orthorhombic BaCu2TiS4 (space group I222), external pressure of 4.5 GPa by r2SCAN → electron band mass 0.63 mₑ
triclinic C12H12Br2Cl2CuN2 (space group P-1) by HSE06+D3(BJ) → maximum spin magnetic moment on a single atom 0.617 μB
tetragonal C2ZnN2 (space group I-42d) by HSE06+D3 → theoretical energy band gap 7.26 eV
NbPt3 (space group Pmmn), -0.5% biaxial strain in the (100) plane by PBEsol → theoretical energy band gap 0.00 eV
TaCrIr6 (space group P4/mmm) by LDA+SOC → DOS within ~0.2 eV of E_F 0.723 states/eV per atom, maximum spin magnetic moment on a single atom 1.427 μB, largest single-atom μ_orb (magnitude) 0.025 μB
rhombohedral ScWN3 (space group R3c) by LDA (remark: doubtful) → harmonic mean of the directional hole effective masses 1.361 mₑ
cubic gallium(II) sulfide (space group Fm-3m) by PET-MAD-S 1.6 (machine-learned potential) → bulk modulus B_0 79 GPa; vs experimental value: GaS (P63/mmc): bulk modulus = 37 GPa
hexagonal strontium bromide (space group P63/mmc) by AM05 → theoretical smallest valence-to-conduction band gap at the same k-point 2.752 eV
cubic Cu4As6N12O (space group I-43m) by MACE-MPA-0 (machine-learned potential) → softest optical mode frequency at q = 0 (negative if unstable) 60.70 cm^-1
VCr2InB4 (space group Pmmm) by N12 → ΔE_f -0.57 eV per atom
orthorhombic MgLaYO4 (space group Aem2) by PBE0@PBE → theoretical smallest valence-to-conduction band gap at the same k-point 6.588 eV
monoclinic Rb2InGaAs2O (space group Cm), external pressure of 4 GPa by DD-RSH-CAM → theoretical energy band gap 2.19 eV
NbPtSe2Te2, isolated sheet by optB86b-vdW (remark: doubtful) → workfunction 4.53 eV
rhombohedral Sc4Ag2ZnAl (space group R-3m) by HSE06 → DOS within ~0.2 eV of E_F 0.526 states/eV per atom, ν_H 0.308, polycrystalline longitudinal elastic wave velocity v_l 5.051 km/s, S-wave velocity of the polycrystalline material 2.663 km/s, θ_D from elastic constants 327.3 K
tetragonal Mn2Ag (space group I4/mmm) by MACE-MPA-0 (machine-learned potential) (remark: not the ground state) → mean atomic volume 14.7 A^3/atom
monoclinic Y2ScAlN4 (space group C2/m) by PET-OMat-S+D3(BJ) (machine-learned potential) → G_VRH 112.6 GPa, Hill Young's modulus E_H 280.5 GPa, ν_H 0.246, polycrystalline longitudinal elastic wave velocity v_l 7.979 km/s, S-wave velocity of the polycrystalline material 4.632 km/s, θ_D from elastic constants 666.6 K
rhombohedral Au6In5Bi (space group R32), +3% axial strain in the [1-100] direction by r2SCAN → mean atomic volume 23.0 A^3/atom
CoCu2Al4 (space group C2/m), +3% biaxial strain in the (001) plane, other dimensions held by HSE06 → DOS within ~0.2 eV of E_F 0.337 states/eV per atom
K2SnAs2 (space group Ibam) by mTASK → theoretical energy band gap 2.27 eV
tetragonal UNi2Ge2 (space group I4/mmm) by HSE06 (remark: not the ground state) → theoretical energy band gap 0.00 eV; vs experimental value: band gap = 0 eV (ThCr2Si2 type, a metal, no gap)
chalcopyrite silver aluminum telluride, (100) biaxial strain, ε = -1.5% by r2SCAN → electron band mass 0.14 mₑ
trigonal CoNi3Ge2 (space group P3m1) by r2SCAN → DOS within ~0.4 eV of E_F 0.659 states/eV per atom
rhombohedral SrCr4Se8 (space group R-3m), ferromagnetically ordered by r2SCAN → cell length a 7.154 angstrom, cell length c 22.27 angstrom, ρ 4.679 g/cm^3, average nearest-neighbor distance 2.554 angstrom
orthorhombic Zr3Bi2As (space group Cmcm) by LDA → DOS within ~0.4 eV of E_F 0.581 states/eV per atom
B2NSb, isolated sheet, +2.25% equibiaxial in-plane strain by LAK → strain energy 10.86 meV/atom, average in-plane stress σ_2D (+ tensile, − compressive) 2.316 N/m
orthorhombic AgCuPdSn (space group Pmmm) by SG4 → mean atomic volume 15.8 A^3/atom
cubic Ag4PbBi (space group F-43m) by LDA → bulk modulus B_0 94 GPa
tetragonal Sc2CoIn8 (space group P4/mmm) by HSE06 → DOS within ~0.4 eV of E_F 0.359 states/eV per atom, G_VRH 32.48 GPa, Hill Young's modulus E_H 84.80 GPa, C11 128.3 GPa, C12 43.91 GPa, C13 46.40 GPa
hexagonal SrHOCl (space group P63mc), (11-20) biaxial strain, ε = +1.5% by MS-PBEl → mean atomic volume 20.0 A^3/atom
tetragonal Hf5SnSi2 (space group I4/mcm) by PBEsol → DOS within ~0.4 eV of E_F 0.863 states/eV per atom
L12 CoPt3, -1% axial strain in the [001] direction by WC → orbital moment of the most magnetic element 0.060 μB
monoclinic POF (space group P21), +2.4% axial strain in the [001] direction by HSE06+D3 → longest center-to-vertex distance in the O coordination polyhedron 1.643 angstrom